PdNi5 [P-3m1], (10-10) surface, 4.4 Å film by r²SCAN -> mean nearest-neighbour distance 2.394 Å, vertical distance between the film's topmost and bottommost nuclei 3.422 Å, shortest interatomic contact 2.351 Å
AuAg [Pmma], (001) surface, 20.0 Å film by r²SCAN -> electronic DOS in a window of about ±0.2 eV centered on the Fermi energy 0.269 states/eV per atom
HfSSe [P21/m] by rev-vdW-DF2 -> median optical excitation energy 3.038 eV
α-chromium, (311) surface plane, 8.9 Å slab by LDA -> electronic DOS in a window of about ±0.2 eV centered on the Fermi energy 0.882 states/eV per atom
MgCdHg3O5 [Cm] by GGA-PBEsol -> calculated bandgap 0.00 eV
CaMg5Se6 [C2/m] by HSE -> unit cell dimension a 6.797 Å, unit cell dimension b 11.78 Å, c 6.794 Å, theoretical density 4.114 g/cm^3, mean nearest-neighbour distance 2.707 Å, β (conventional cell) 109.5 °
LaCuO3 [Ama2], (010) surface plane, 12.7 Å slab by r²SCAN -> ionization potential 4.86 eV
LaAl2C2 [P-3m1], (10-11) surface plane, 8.2 Å slab by GGA-PBEsol -> electronic DOS in a window of about ±0.2 eV centered on the Fermi energy 0.264 states/eV per atom
HfTaN2 [P-3m1], (10-10) surface plane, 5.2 Å slab by r²SCAN -> surface energy per unit area 1.67 J/m²
MnCo2Ga3 [P4/mmm] by r²SCAN -> electronic DOS in a window of about ±0.4 eV centered on the Fermi energy 0.479 states/eV per atom, spin polarisation in the vicinity of the Fermi level -18.14 %, largest atomic spin magnetic moment 3.333 μB
Mg3Sc4Hf [P4/mmm], (110) surface plane, 9.1 Å slab by PET-MAD-S 1.6 (machine-learned potential) -> surface energy per unit area 1.18 J/m²
CoAsTe [P213], (001) surface plane, 5.9 Å slab by HSE -> electron affinity χ 4.24 eV
SrCaHgP2 [Cmc21] by HSE -> calculated widest DOS gap near the Fermi level E_F 1.172 eV, calculated HOMO-LUMO gap 1.172 eV
ZrNbSb [Pnma] by MACE-MPA-0 (machine-learned potential) -> E_form -0.51 eV/atom
YScZnIn [F-43m], (110) surface plane, 10.0 Å slab by r²SCAN -> calculated bandgap 0.00 eV
ScIn [P4/mmm] by MS-B86bl -> electronic DOS in a window of about ±0.4 eV centered on the Fermi energy 0.829 states/eV per atom
CoCu2Al4 [Cm] by HSE -> calculated bandgap 0.00 eV
LaNi6Ge4 [P-6m2], As incorporated on the Ge sublattice (As_{Ge}) (9-fold site), 1 out of 12 by GGA-PBEsol -> electronic DOS in a window of about ±0.4 eV centered on the Fermi energy 0.593 states/eV per atom
Rb2Li2Zn2TeS3 [C2] by PBE0 (remark: doubtful: it includes the strain energy of another functional's geometry) -> ΔE_mix vs. I-4m2 RbLiZnTe2 and I-4m2 RbLiZnS2 23.12 meV/atom
Ni3Te2Se4 [C2/m], (110) surface plane, 14.4 Å slab by SOGGA -> WF 5.12 eV
Ra2AsI [R-3m] by PET-MAD-S 1.6 (machine-learned potential) (remark: without LO-TO splitting) -> highest Γ-point phonon frequency 133 cm-1
YHBrI [P63mc], two-dimensional structure, 1 ML by HISS (remark: doubtful) -> electron affinity χ 2.25 eV
Hf4GaGeC2 [P-6m2], Cl incorporated on the C sublattice (Cl_{C}), 1 out of 8 by GGA-PBEsol -> electronic DOS in a window of about ±0.4 eV centered on the Fermi energy 0.342 states/eV per atom
IrCu3 [P4/nmm], (100) surface, 6.7 Å film by GGA-PBEsol -> WF 4.74 eV